Relaxed structures from a DFT study of Bi on As's site at the As core of the perfect 60° dislocation in GaAs (F-43m)

They can include metastable forms and reference structures, such as a clean host or a free molecule. Learned potentials proposed many of the starting structures, and made any amorphous part.

The defect in the dipole's cell (As287BiGa288, charge -2), relaxed in r2SCAN:
576
Lattice="18.9511 -19.7375 -0.8986 22.6495 19.7375 0.508 0 0 16.0337" pbc="T T T"
As 24.824 -0.431 -0.234
As 23.019 -3.709 0.003
Ga 18.344 -2.878 -0.004
Ga 25.326 -2.869 0.003
Ga 23.184 -6.171 0.136
As 16.109 -3.756 0.09
As 20.642 -16.861 0.208
Ga 23.02 -16.028 0.204
As 23.19 -13.561 0.232
Ga 25.555 -12.767 0.249
As 25.607 -10.278 0.226
Ga 20.929 -9.453 0.219
As 20.876 -6.993 0.159
As 27.959 -6.922 0.2
Ga 16.271 -6.196 0.224
As 30.343 -3.436 0.175
Ga 16.122 -16.035 0.266
As 16.278 -13.581 0.326
Ga 18.58 -12.741 0.264
As 18.625 -10.285 0.265
Ga 27.954 -9.438 0.268
Ga 30.3 -5.984 0.279
Ga 14.07 -9.485 0.386
As 14.016 -7.063 0.39
Ga 11.674 -3.111 0.45
As 11.785 -10.29 0.514
Ga 32.875 -2.737 0.498
Ga 9.462 -6.374 0.625
Bi 11.159 -0.497 0.557
As 7.152 -7.057 0.73
As 9.46 -3.993 0.743
As 40.423 -0.435 0.663
As 33.518 -0.317 0.725
Ga 35.919 0.442 0.678
As 36.466 2.867 0.835
Ga 5.146 -2.868 0.882
Ga 1.185 0.443 1.05
Ga 32.134 3.964 1.011
Ga 34.442 7.04 0.963
As 5.634 -0.447 1.089
Ga 8.024 0.333 1.073
As 8.808 2.731 1.131
As 32.13 6.356 1.066
As 29.896 3.116 1.165
As 11.321 6.001 1.247
Ga 29.81 10.274 1.169
Ga 11.374 3.446 1.26
Ga 13.655 6.932 1.333
Ga 27.56 7.079 1.254
As 13.66 9.45 1.278
As 27.517 9.497 1.267
Ga 25.322 13.588 1.348
Ga 25.453 3.741 1.411
As 18.413 6.156 1.411
As 25.314 6.187 1.357
Ga 20.717 6.984 1.408
As 20.671 9.445 1.381
Ga 16.004 10.276 1.353
Ga 22.973 10.282 1.357
As 23.021 12.737 1.386
As 16.064 12.762 1.358
Ga 18.421 13.56 1.401
As 25.483 16.037 1.427
As 16.269 2.841 1.466
As 23.217 2.86 1.506
Ga 18.568 3.69 1.496
As 18.62 16.023 1.461
Ga 20.988 16.866 1.472
As 14.49 -0.532 1.555
As 21.37 -0.441 1.748
Ga 16.711 0.394 1.686
Ga 23.625 0.419 1.729
As 28.276 -0.356 1.77
As 19.525 -3.717 2.022
As 26.608 -3.655 2.049
Ga 21.802 -2.882 1.98
Ga 30.282 0.886 2.027
Ga 14.944 -2.924 2.077
Ga 28.956 -2.763 2.115
Ga 19.534 -16.024 2.221
Ga 22.04 -12.735 2.237
As 22.094 -10.27 2.225
Ga 24.425 -9.454 2.22
As 17.423 -7.015 2.228
As 24.391 -6.979 2.155
Ga 19.702 -6.171 2.156
Ga 26.718 -6.134 2.18
As 17.2 -16.883 2.257
As 19.71 -13.565 2.26
Ga 15.18 -12.733 2.345
As 29.121 -10.319 2.29
Ga 17.484 -9.461 2.275
As 31.477 -6.886 2.312
As 15.2 -10.298 2.376
Ga 12.886 -6.297 2.429
As 12.78 -3.893 2.433
Ga 10.638 -9.521 2.542
Ga 33.853 -6.118 2.457
As 34.02 -3.638 2.507
As 10.614 -7.122 2.599
Ga 36.448 -2.862 2.572
As 36.978 -0.432 2.672
Ga 39.349 0.42 2.676
Ga 6.068 -6.211 2.759
Ga 8.452 -3.105 2.795
Ga 32.569 0.717 2.769
As 6.149 -3.78 2.858
Ga 35.459 3.782 2.86
As 35.539 6.207 2.945
As 33.168 3.078 2.982
As 8.999 -0.729 3.112
As 2.244 -0.414 3.055
Ga 4.61 0.442 3.095
As 5.197 2.862 3.106
Ga 7.648 3.619 3.132
Ga 30.994 7.114 3.095
Ga 28.766 3.909 3.184
As 7.761 6.11 3.159
As 28.715 6.319 3.242
Ga 10.142 6.891 3.231
As 30.965 9.516 3.151
As 12.681 2.705 3.311
Ga 12.489 10.326 3.263
Ga 26.392 10.308 3.288
As 26.42 12.743 3.335
Ga 13.165 0.24 3.441
As 26.602 2.914 3.42
Ga 14.998 3.639 3.427
As 14.882 6.123 3.359
As 21.887 6.16 3.417
Ga 17.21 6.967 3.402
Ga 24.164 7.007 3.366
As 17.181 9.443 3.365
As 24.112 9.457 3.353
Ga 19.508 10.264 3.386
As 19.569 12.729 3.402
Ga 21.895 13.565 3.401
Ga 24.418 16.89 3.449
As 19.776 2.858 3.524
Ga 22.049 3.703 3.496
As 22.088 16.023 3.467
As 17.922 -0.447 3.731
Ga 20.177 0.412 3.718
Ga 27.051 0.495 3.725
As 24.824 -0.431 3.774
As 23.02 -3.709 4.012
Ga 18.346 -2.882 4.009
Ga 25.326 -2.87 4.011
Ga 23.184 -6.172 4.144
As 16.109 -3.755 4.099
As 20.641 -16.86 4.217
Ga 23.02 -16.025 4.215
As 23.189 -13.56 4.241
As 25.607 -10.278 4.234
Ga 20.929 -9.453 4.227
As 20.876 -6.992 4.168
As 27.959 -6.922 4.208
Ga 16.272 -6.196 4.234
As 30.343 -3.437 4.183
Ga 16.121 -16.034 4.275
As 16.277 -13.58 4.335
Ga 25.555 -12.767 4.258
Ga 18.58 -12.74 4.272
As 18.625 -10.285 4.274
Ga 27.954 -9.438 4.275
Ga 30.3 -5.984 4.287
Ga 14.074 -9.495 4.403
As 14.023 -7.076 4.415
Ga 11.641 -3.024 4.428
As 11.128 -0.648 4.386
As 11.785 -10.291 4.523
Ga 32.875 -2.737 4.506
Ga 9.474 -6.372 4.634
As 7.161 -7.049 4.738
As 40.418 -0.435 4.674
As 33.517 -0.317 4.733
Ga 35.917 0.443 4.686
As 9.467 -3.99 4.758
As 36.465 2.868 4.844
Ga 5.163 -2.856 4.89
Ga 32.134 3.963 5.02
Ga 34.442 7.039 4.971
As 5.693 -0.439 5.086
Ga 8.116 0.34 5.103
Ga 1.179 0.444 5.064
As 8.818 2.745 5.144
As 32.13 6.355 5.074
As 29.896 3.116 5.174
Ga 29.814 10.28 5.178
Ga 11.36 3.45 5.278
As 11.317 6.001 5.257
Ga 13.653 6.925 5.341
Ga 27.562 7.081 5.263
As 13.658 9.444 5.286
As 27.521 9.5 5.276
Ga 25.454 3.742 5.42
As 18.408 6.15 5.42
As 25.316 6.189 5.365
Ga 20.714 6.981 5.416
As 20.67 9.443 5.39
Ga 16.002 10.272 5.361
Ga 22.973 10.282 5.365
As 23.024 12.738 5.394
As 16.063 12.759 5.366
Ga 18.419 13.558 5.41
Ga 25.326 13.591 5.356
As 25.497 16.042 5.434
As 16.259 2.833 5.475
As 23.218 2.86 5.514
Ga 18.562 3.684 5.503
As 18.619 16.021 5.47
Ga 20.986 16.865 5.482
As 14.448 -0.548 5.56
Ga 16.68 0.386 5.675
Ga 23.628 0.42 5.74
As 21.374 -0.442 5.759
As 28.278 -0.356 5.777
As 19.527 -3.718 6.033
Ga 21.803 -2.883 5.99
Ga 30.283 0.886 6.034
As 26.609 -3.656 6.057
Ga 14.934 -2.935 6.083
Ga 28.957 -2.764 6.123
Ga 19.532 -16.022 6.229
Ga 22.039 -12.734 6.246
As 22.094 -10.269 6.233
Ga 24.425 -9.453 6.228
As 17.425 -7.015 6.238
As 24.392 -6.979 6.163
Ga 19.703 -6.173 6.166
Ga 26.719 -6.134 6.187
As 17.199 -16.883 6.265
As 19.71 -13.564 6.269
As 29.12 -10.318 6.299
Ga 17.485 -9.461 6.285
As 31.477 -6.887 6.32
Ga 15.181 -12.736 6.357
As 15.203 -10.303 6.391
Ga 12.871 -6.266 6.426
As 12.748 -3.853 6.413
Ga 33.852 -6.119 6.465
As 34.018 -3.639 6.515
Ga 10.64 -9.522 6.551
As 10.614 -7.123 6.612
Ga 36.446 -2.863 6.58
As 36.973 -0.432 6.681
Ga 39.342 0.421 6.684
Ga 6.073 -6.205 6.768
Ga 8.458 -3.095 6.807
Ga 32.569 0.717 6.777
As 6.155 -3.774 6.869
Ga 35.459 3.782 6.869
As 33.168 3.078 6.991
As 35.539 6.207 6.954
As 9.038 -0.728 7.118
As 2.261 -0.413 7.056
Ga 4.637 0.438 7.089
As 5.201 2.863 7.113
Ga 7.649 3.62 7.146
Ga 30.995 7.115 7.103
Ga 28.768 3.91 7.193
As 7.76 6.112 7.168
Ga 10.14 6.892 7.241
As 30.966 9.518 7.159
As 12.674 2.706 7.318
As 28.716 6.32 7.25
Ga 12.489 10.324 7.271
Ga 26.393 10.311 7.296
As 26.424 12.746 7.343
Ga 13.148 0.238 7.44
As 26.604 2.915 7.428
Ga 14.992 3.636 7.438
As 14.881 6.12 7.368
As 21.886 6.159 7.425
Ga 17.208 6.965 7.411
Ga 24.164 7.008 7.373
As 17.181 9.441 7.374
As 24.113 9.458 7.361
Ga 19.508 10.264 7.394
As 19.57 12.729 7.41
Ga 21.896 13.566 7.408
As 19.773 2.856 7.531
Ga 22.047 3.702 7.503
As 22.093 16.023 7.473
Ga 24.425 16.892 7.454
As 17.901 -0.447 7.726
Ga 20.163 0.409 7.719
Ga 27.056 0.496 7.733
As 24.831 -0.431 7.781
As 23.022 -3.71 8.02
Ga 18.338 -2.881 8.013
Ga 25.328 -2.87 8.02
As 16.101 -3.755 8.106
As 20.642 -16.86 8.223
Ga 23.02 -16.024 8.221
As 23.189 -13.558 8.248
As 25.607 -10.276 8.242
Ga 20.93 -9.454 8.236
As 20.879 -6.994 8.176
As 27.959 -6.92 8.217
Ga 16.269 -6.195 8.241
Ga 23.186 -6.172 8.153
As 30.343 -3.436 8.192
Ga 16.122 -16.037 8.284
As 16.279 -13.584 8.345
Ga 25.553 -12.764 8.266
Ga 18.581 -12.741 8.281
As 18.626 -10.286 8.282
Ga 27.953 -9.436 8.283
Ga 30.3 -5.984 8.295
Ga 14.068 -9.48 8.406
As 14.012 -7.057 8.413
Ga 11.644 -3.017 8.441
As 11.137 -0.643 8.402
As 11.785 -10.289 8.532
Ga 32.874 -2.737 8.515
Ga 9.474 -6.367 8.644
As 7.162 -7.047 8.747
As 40.418 -0.435 8.676
As 33.515 -0.317 8.742
Ga 35.915 0.443 8.695
As 9.469 -3.984 8.77
Ga 5.163 -2.854 8.9
As 36.465 2.867 8.852
Ga 32.135 3.964 9.028
Ga 34.443 7.04 8.98
As 5.698 -0.438 9.093
Ga 8.127 0.332 9.101
Ga 1.179 0.444 9.06
As 32.13 6.356 9.083
As 8.818 2.743 9.153
As 29.897 3.117 9.183
Ga 29.815 10.283 9.186
Ga 11.357 3.453 9.284
As 11.316 6.003 9.266
Ga 13.652 6.925 9.35
Ga 27.563 7.083 9.271
As 13.659 9.445 9.294
As 27.522 9.502 9.284
Ga 25.455 3.743 9.427
As 18.409 6.15 9.428
As 25.317 6.19 9.373
Ga 20.714 6.982 9.424
As 20.671 9.443 9.398
Ga 16.002 10.272 9.369
Ga 22.974 10.283 9.373
As 23.026 12.739 9.402
As 16.063 12.759 9.373
Ga 18.42 13.558 9.417
Ga 25.328 13.592 9.364
As 25.498 16.043 9.442
As 16.261 2.834 9.483
As 23.219 2.861 9.521
Ga 18.563 3.685 9.511
As 18.619 16.021 9.476
Ga 20.987 16.865 9.487
As 14.448 -0.543 9.559
Ga 16.679 0.387 9.684
Ga 23.631 0.42 9.741
As 21.378 -0.442 9.755
As 28.277 -0.355 9.787
As 19.525 -3.719 10.036
Ga 21.802 -2.883 9.995
Ga 30.282 0.888 10.047
As 26.609 -3.655 10.066
Ga 14.931 -2.928 10.092
Ga 28.957 -2.763 10.132
Ga 19.534 -16.024 10.236
As 22.095 -10.27 10.242
Ga 24.425 -9.453 10.238
As 17.424 -7.016 10.243
As 24.392 -6.979 10.173
Ga 19.703 -6.172 10.172
Ga 26.719 -6.133 10.197
As 17.2 -16.884 10.274
As 19.711 -13.565 10.277
Ga 22.04 -12.735 10.255
As 29.12 -10.314 10.306
Ga 17.485 -9.462 10.291
As 31.477 -6.885 10.328
Ga 15.18 -12.733 10.362
As 15.201 -10.298 10.392
Ga 12.869 -6.259 10.435
As 12.746 -3.845 10.43
Ga 33.853 -6.117 10.473
As 34.019 -3.638 10.523
Ga 10.639 -9.519 10.56
As 10.613 -7.12 10.622
Ga 36.448 -2.862 10.588
As 36.977 -0.432 10.688
Ga 39.347 0.42 10.691
Ga 6.073 -6.203 10.777
Ga 8.46 -3.087 10.818
Ga 32.569 0.717 10.788
As 6.157 -3.773 10.877
Ga 35.459 3.782 10.878
As 33.169 3.078 11
As 35.539 6.207 10.962
As 9.041 -0.72 11.129
As 2.246 -0.413 11.056
Ga 4.612 0.441 11.079
As 5.199 2.863 11.118
Ga 30.995 7.116 11.112
Ga 7.65 3.623 11.154
Ga 28.767 3.911 11.201
As 7.76 6.114 11.175
Ga 10.139 6.898 11.248
As 30.966 9.519 11.168
As 12.677 2.709 11.32
As 28.715 6.32 11.258
Ga 12.489 10.327 11.278
Ga 26.394 10.312 11.304
Ga 13.133 0.238 11.432
As 26.603 2.915 11.436
Ga 14.997 3.637 11.446
As 14.883 6.122 11.377
As 21.889 6.162 11.432
Ga 17.21 6.967 11.419
Ga 24.166 7.009 11.381
As 17.182 9.443 11.382
As 24.115 9.459 11.369
Ga 19.509 10.265 11.402
As 19.569 12.729 11.418
As 26.424 12.747 11.351
Ga 21.895 13.566 11.415
As 19.779 2.858 11.537
Ga 22.051 3.705 11.51
As 22.089 16.023 11.48
Ga 24.42 16.89 11.459
As 17.932 -0.446 11.718
Ga 20.184 0.412 11.718
Ga 27.051 0.496 11.742
As 24.825 -0.43 11.79
As 23.02 -3.709 12.028
Ga 18.344 -2.881 12.019
Ga 25.326 -2.869 12.028
As 16.106 -3.756 12.11
As 20.642 -16.861 12.232
Ga 23.021 -16.028 12.228
Ga 20.93 -9.453 12.244
As 20.877 -6.993 12.184
As 27.959 -6.921 12.226
Ga 16.272 -6.196 12.247
Ga 23.185 -6.171 12.161
As 30.344 -3.436 12.201
Ga 16.122 -16.035 12.291
As 23.19 -13.561 12.258
Ga 25.555 -12.766 12.275
Ga 18.581 -12.741 12.289
As 18.625 -10.286 12.29
As 25.607 -10.277 12.251
Ga 27.953 -9.437 12.293
Ga 30.301 -5.983 12.304
As 16.278 -13.581 12.351
Ga 14.07 -9.485 12.411
As 14.016 -7.063 12.414
As 11.132 -0.628 12.439
As 11.785 -10.29 12.54
Ga 11.634 -3.005 12.457
Ga 32.875 -2.737 12.524
Ga 9.473 -6.362 12.654
As 40.421 -0.436 12.686
Ga 35.919 0.442 12.703
As 7.16 -7.047 12.756
As 9.462 -3.98 12.784
As 33.518 -0.317 12.751
Ga 5.156 -2.858 12.905
As 36.466 2.867 12.861
Ga 32.134 3.964 13.037
Ga 34.442 7.04 12.988
As 5.657 -0.436 13.08
Ga 8.057 0.343 13.078
Ga 1.183 0.443 13.071
As 32.13 6.356 13.091
As 8.814 2.74 13.157
As 29.896 3.116 13.191
Ga 29.814 10.283 13.195
Ga 11.367 3.466 13.285
As 11.318 6.012 13.271
Ga 27.563 7.082 13.279
As 13.66 9.451 13.301
As 27.521 9.501 13.293
Ga 25.454 3.743 13.436
As 18.414 6.156 13.436
As 25.316 6.19 13.382
Ga 13.656 6.933 13.356
Ga 20.718 6.985 13.432
As 20.672 9.446 13.406
Ga 16.004 10.277 13.377
Ga 22.974 10.283 13.381
As 23.023 12.739 13.409
As 16.063 12.762 13.381
Ga 18.421 13.56 13.425
Ga 25.324 13.591 13.371
As 25.491 16.041 13.448
As 14.517 -0.55 13.509
As 16.272 2.839 13.489
As 23.218 2.861 13.53
Ga 18.57 3.69 13.517
As 18.619 16.022 13.484
Ga 20.987 16.866 13.495
Ga 16.728 0.393 13.674
As 21.371 -0.44 13.77
As 28.276 -0.355 13.796
Ga 23.626 0.42 13.754
As 19.525 -3.717 14.046
Ga 21.802 -2.881 14.004
As 26.608 -3.655 14.074
Ga 14.945 -2.931 14.103
Ga 28.956 -2.763 14.141
Ga 30.282 0.886 14.054
Ga 19.534 -16.024 14.245
Ga 24.425 -9.453 14.246
As 24.391 -6.979 14.181
Ga 19.702 -6.171 14.181
Ga 26.718 -6.133 14.205
As 17.2 -16.883 14.282
As 19.71 -13.565 14.286
Ga 22.04 -12.736 14.263
As 22.094 -10.27 14.25
As 29.121 -10.317 14.316
Ga 17.484 -9.461 14.3
As 17.424 -7.015 14.252
As 31.477 -6.885 14.337
Ga 15.18 -12.733 14.37
As 15.201 -10.298 14.4
Ga 12.875 -6.27 14.435
As 12.76 -3.858 14.424
Ga 33.853 -6.118 14.482
As 34.02 -3.638 14.532
Ga 10.64 -9.519 14.567
As 10.614 -7.121 14.628
Ga 36.449 -2.862 14.597
As 36.978 -0.433 14.697
Ga 39.349 0.42 14.7
Ga 6.061 -6.214 14.784
Ga 8.43 -3.088 14.825
Ga 32.57 0.717 14.795
As 6.136 -3.788 14.886
Ga 35.459 3.782 14.886
As 33.169 3.078 15.008
As 35.539 6.207 14.97
As 8.897 -0.714 15.093
As 2.251 -0.414 15.07
Ga 4.622 0.439 15.096
As 5.198 2.861 15.128
Ga 30.995 7.115 15.12
Ga 7.647 3.618 15.158
Ga 28.767 3.91 15.209
As 7.761 6.11 15.184
As 30.965 9.518 15.176
As 12.726 2.767 15.312
As 28.715 6.319 15.267
Ga 10.141 6.894 15.259
Ga 12.489 10.326 15.288
Ga 26.389 10.306 15.312
Ga 13.313 0.32 15.375
As 26.602 2.915 15.445
As 14.9 6.156 15.384
As 21.886 6.16 15.441
Ga 17.224 6.987 15.427
Ga 24.164 7.007 15.39
As 17.189 9.457 15.39
As 24.111 9.455 15.378
Ga 19.515 10.273 15.41
As 19.572 12.735 15.427
As 26.414 12.74 15.36
Ga 21.897 13.569 15.424
As 19.775 2.858 15.548
Ga 15.03 3.683 15.451
Ga 22.048 3.703 15.52
As 22.09 16.025 15.489
Ga 24.421 16.891 15.469
As 17.912 -0.443 15.746
Ga 20.171 0.411 15.737
Ga 27.051 0.496 15.75
